DFT results

[RPBE//r2SCAN+rVV10] clean Si(001)-2x1, Sb top layer, neutral As atom on Si's site, 2.36 nm² supercell (remark: r2SCAN+rVV10 missed its lab check): segregation energy from the ninth to the second atomic layer, negative if favourable = -0.11 eV, E_seg, 9th → 3rd layer, between dimer rows (negative if favorable) = 0.09 eV, segregation energy from the ninth to the fourth atomic layer (between the dimer rows), negative if favourable = 0.07 eV, segregation energy from the ninth to the fourth atomic layer (under a dimer row), negative if favourable = 0.00 eV, segregation energy from the ninth to the sixth atomic layer, negative if favourable = -0.01 eV
[r2SCAN+rVV10] bare silicon (001) wafer surface, 2×1 reconstructed, neutral N atom on Si's site, 2.36 nm² supercell (remark: this method missed its lab check; includes a rearrangement of the surface; the dopant has lost some of that site's bonds): segregation energy from the ninth to the second atomic layer, negative if favourable = -0.99 eV
[rev-vdW-DF2//r2SCAN+rVV10] clean Si(001)-2x1, Ge top layer, neutral Ge atom on Si's site, 2.36 nm² supercell (remark: r2SCAN+rVV10 missed its lab check): segregation energy from the ninth to the second atomic layer, negative if favourable = -0.10 eV, E_seg, 9th → 3rd layer, between dimer rows (negative if favorable) = -0.04 eV, E_seg(9→3), site below a dimer row, negative = favourable = 0.00 eV, segregation energy from the ninth to the fourth atomic layer (between the dimer rows), negative if favourable = -0.04 eV, segregation energy from the ninth to the fourth atomic layer (under a dimer row), negative if favourable = 0.01 eV, segregation energy from the ninth to the sixth atomic layer, negative if favourable = 0.00 eV
[HSE06-D3(BJ)//r2SCAN+rVV10] clean Si(001)-2x1, As top layer, neutral C atom on Si's site, 2.36 nm² supercell (remark: r2SCAN+rVV10 missed its lab check): segregation energy from the ninth to the second atomic layer, negative if favourable = 0.68 eV, E_seg, 9th → 3rd layer, between dimer rows (negative if favorable) = 0.65 eV, E_seg(9→3), site below a dimer row, negative = favourable = -0.96 eV, segregation energy from the ninth to the fourth atomic layer (between the dimer rows), negative if favourable = 0.40 eV, segregation energy from the ninth to the fourth atomic layer (under a dimer row), negative if favourable = -0.58 eV, segregation energy from the ninth to the sixth atomic layer, negative if favourable = -0.03 eV
[rev-vdW-DF2//r2SCAN+rVV10] bare germanium (001) wafer surface, 2×1 reconstructed, neutral B atom on Ge's site, 1.28 nm² supercell (remark: r2SCAN+rVV10 missed its lab check; includes a rearrangement of the surface): segregation energy from the ninth to the second atomic layer, negative if favourable = 0.27 eV
[RPBE//r2SCAN+rVV10] clean Si(001)-2x1, P top layer, neutral Ge atom on Si's site, 2.36 nm² supercell (remark: r2SCAN+rVV10 missed its lab check): segregation energy from the ninth to the second atomic layer, negative if favourable = -0.03 eV, E_seg, 9th → 3rd layer, between dimer rows (negative if favorable) = -0.09 eV, E_seg(9→3), site below a dimer row, negative = favourable = 0.08 eV, segregation energy from the ninth to the fourth atomic layer (between the dimer rows), negative if favourable = -0.07 eV, segregation energy from the ninth to the fourth atomic layer (under a dimer row), negative if favourable = 0.06 eV, segregation energy from the ninth to the sixth atomic layer, negative if favourable = 0.00 eV
[RPBE//r2SCAN+rVV10] clean Si(001)-2x1, P top layer, neutral C atom on Si's site, 2.36 nm² supercell (remark: r2SCAN+rVV10 missed its lab check): segregation energy from the ninth to the second atomic layer, negative if favourable = 0.84 eV, E_seg, 9th → 3rd layer, between dimer rows (negative if favorable) = 0.79 eV, E_seg(9→3), site below a dimer row, negative = favourable = -1 eV, segregation energy from the ninth to the fourth atomic layer (between the dimer rows), negative if favourable = 0.46 eV, segregation energy from the ninth to the fourth atomic layer (under a dimer row), negative if favourable = -0.59 eV, segregation energy from the ninth to the sixth atomic layer, negative if favourable = -0.03 eV